First-principles data

We ran harmonic transition-state theory on optB88-vdW//rev-vdW-DF2 on the decomposition of adsorbed Ru(tmm)(CO)3 to adsorbed Ru(CO)3 and adsorbed trimethylenemethane on Ru(10-15) (tmm: trimethylenemethane) (remark: the same calculation in rev-vdW-DF2 missed its lab check on barriers; an earlier saddle may be higher; it probably has a faster way to split; no saddle was found on the path) and found that its log10 of the forward rate coefficient in s⁻¹ at 200 °C is 11.3, its log10 of the forward rate coefficient in s⁻¹ at 300 °C is 11.8, its log10 of the forward rate coefficient in s⁻¹ at 400 °C is 12.2, its log10 of the site-normalized backward rate constant in s⁻¹ at unit coverages, 300 °C is 3.5 and its log10 of the reaction probability per gas-surface collision at 300 °C is 0.0.
When the surface step MoBr2* + H* → MoBr* + HBr* on the (110) face of molybdenum is calculated with harmonic transition-state theory on RPBE//rev-vdW-DF2 (remark: probably too high; only an estimate, as no saddle converged), the log10 of the forward reaction rate per site in s⁻¹ at unit coverages and 200 °C is -12.4, the log10 of the forward reaction rate per site in s⁻¹ at unit coverages and 300 °C is -7.7 and the log10 of the forward reaction rate per site in s⁻¹ at unit coverages and 400 °C is -4.4.
We ran harmonic transition-state theory on rev-vdW-DF2 on CCHCHCCHCHCH2CO* → CCHCHCCHCHCHCO* + H* on Rh(211) (remark: this method missed its lab check on barriers) and found that its log10 of the forward rate coefficient in s⁻¹ at 200 °C is 6.0, its log10 of the forward rate coefficient in s⁻¹ at 300 °C is 7.2, its log10 of the forward rate coefficient in s⁻¹ at 400 °C is 8.1 and its log10 of the site-normalized backward rate constant in s⁻¹ at unit coverages, 300 °C is 5.1.
When splitting of chemisorbed or physisorbed Al(CH3)3 into Al(CH3)2* + CH3* on aluminum-terminated θ-CuAl2(001) is calculated with harmonic transition-state theory on r2SCAN+rVV10//rev-vdW-DF2 (remark: the same calculation in rev-vdW-DF2 missed its lab check on barriers), the log10 of the forward rate coefficient in s⁻¹ at 200 °C is 10.4, the log10 of the forward rate coefficient in s⁻¹ at 300 °C is 10.6, the log10 of the forward rate coefficient in s⁻¹ at 400 °C is 10.7, the log10 of the site-normalized backward rate constant in s⁻¹ at unit coverages, 300 °C is 10.3 and the log10 of the reaction probability per gas-surface collision at 300 °C is 0.0.
We ran harmonic transition-state theory on optB88-vdW//rev-vdW-DF2 on CH2CHCCH2* → CH2CHCCH* + H* on Ir(211) (remark: the same calculation in rev-vdW-DF2 missed its lab check on barriers) and found that its log10 of the forward rate coefficient in s⁻¹ at 200 °C is 7.1, its log10 of the forward rate coefficient in s⁻¹ at 300 °C is 8.1, its log10 of the forward rate coefficient in s⁻¹ at 400 °C is 8.8 and its log10 of the site-normalized backward rate constant in s⁻¹ at unit coverages, 300 °C is 4.2.
We ran harmonic transition-state theory on r2SCAN+rVV10//rev-vdW-DF2 on the reaction SiI* → I* + Si* on Si-terminated ZrSi2(021) (axes c < a < b) (remark: the same calculation in rev-vdW-DF2 missed its lab check on barriers) and found that its log10 of the forward rate coefficient in s⁻¹ at 200 °C is 7.1, its log10 of the forward rate coefficient in s⁻¹ at 300 °C is 8.1, its log10 of the forward rate coefficient in s⁻¹ at 400 °C is 8.7 and its log10 of the site-normalized backward rate constant in s⁻¹ at unit coverages, 300 °C is 2.8.
We ran harmonic transition-state theory on optB88-vdW//rev-vdW-DF2 on the CH2NH* ⟶ CHNH* + H* dissociation on the mixed Ru/Si-terminated (110) facet of RuSi (CsCl type) (remark: the same calculation in rev-vdW-DF2 missed its lab check on barriers) and found that its log10 of the forward rate coefficient in s⁻¹ at 200 °C is 6.3, its log10 of the forward rate coefficient in s⁻¹ at 300 °C is 7.5, its log10 of the forward rate coefficient in s⁻¹ at 400 °C is 8.4, its log10 of the site-normalized backward rate constant in s⁻¹ at unit coverages, 300 °C is 7.1 and its log10 of the reaction probability per gas-surface collision at 300 °C is -0.8.